Computed values

When C6H8O4Zn in P2/c is calculated with r2SCAN+rVV10 shifted to the HSE06 gap, the refractive index at 589 nm for light polarized at 41° to a is 1.57, the refractive index for 589 nm light polarised parallel to the b-axis is 1.61 and the refractive index at 40° from [001] at a wavelength of 589 nm is 1.65.
We ran r2SCAN+rVV10 shifted to the HSE06 gap on triclinic CuC₃N₂H₄Cl₃ in No. 2 and found that its refractive index at 589 nm for light polarized at 34° to a is 1.64, its refractive index at 589 nm for light polarized at 62° to a is 2.01 and its refractive index at 24° from [001] at a wavelength of 589 nm is 2.15.
When MnPd2O6 in Pnnm is calculated with r2SCAN shifted to the HSE06 gap, the a-axis refractive index at 589 nm is 3.80, the refractive index for 589 nm light polarised parallel to the b-axis is 3.94 and the RI at 589 nm (along c) is 4.14.
When Na4La3BiS8 in R-3m is calculated with r2SCAN shifted to the HSE06 gap + SOC, the n⊥c (λ = 589 nm) is 2.67 and the RI at 589 nm (along c) is 2.46.
When orthorhombic rubidium molybdenum fluoride Rb₂MoF₇ in No. 31 is calculated with r2SCAN+U shifted to the HSE06 gap, the a-axis refractive index at 589 nm is 1.56, the refractive index for 589 nm light polarised parallel to the b-axis is 1.56 and the RI at 589 nm (along c) is 1.53.
We ran r2SCAN+rVV10 shifted to the HSE06 gap on monoclinic ordered Cs₀.₅Rb₀.₅BeBr₃ in No. 15 and found that its refractive index at 589 nm for light polarized at 33° to a is 1.60, its refractive index for 589 nm light polarised parallel to the b-axis is 1.67 and its refractive index at 56° from [001] at a wavelength of 589 nm is 1.68.
We ran r2SCAN+U+rVV10 shifted to the HSE06 gap on triclinic potassium iron vanadium chloride KFe₂VCl₈ in No. 2 and found that its refractive index at 589 nm for light polarized at 39° to a is 1.84, its refractive index at 36° from [001] at a wavelength of 589 nm is 1.87 and its refractive index for 589 nm light polarised at an angle of 36° to the b-axis is 1.94.
We ran r2SCAN+U shifted to the HSE06 gap on tetragonal barium strontium cobalt oxide BaSr₂CoO₅ in No. 140 and found that its n⊥c (λ = 589 nm) is 2.43 and its RI at 589 nm (along c) is 2.77.
We ran r2SCAN shifted to the HSE06 gap on MgSeO4 in Pnma and found that its a-axis refractive index at 589 nm is 1.70, its refractive index for 589 nm light polarised parallel to the b-axis is 1.73 and its RI at 589 nm (along c) is 1.71.
We ran r2SCAN shifted to the HSE06 gap on monoclinic lithium neptunium fluoride LiNpF₅ in No. 15 and found that its refractive index at 59° from [001] at a wavelength of 589 nm is 1.44, its refractive index for 589 nm light polarised parallel to the b-axis is 1.46 and its refractive index at 589 nm for light polarized at 29° to a is 1.47.
We ran r2SCAN+rVV10 shifted to the HSE06 gap on rhombohedral ThOI in No. 166 and found that its n⊥c (λ = 589 nm) is 3.05 and its RI at 589 nm (along c) is 1.93.
When trigonal MnHg₃O₂F₆ in No. 164 is calculated with r2SCAN+U+rVV10 shifted to the HSE06 gap, the n⊥c (λ = 589 nm) is 1.95 and the RI at 589 nm (along c) is 1.78.